Simulation summary

We ran RPBE on CuAu-I AlAs2Ga and found that its arithmetic mean of the Voigt and Reuss shear moduli is 39.03 GPa and its polycrystalline Young's modulus (Hill) is 96.37 GPa.
When trigonal Mo5N6Nb (P-3m1) is calculated with PET-OMat-S (machine-learned potential), the arithmetic mean of the Voigt and Reuss shear moduli is 206.9 GPa, the polycrystalline Young's modulus (Hill) is 514.6 GPa, the elastic constant C11 is 514.0 GPa, the elastic constant C12 is 203.5 GPa, the elastic constant C13 is 217.5 GPa and the elastic constant C33 is 753.6 GPa.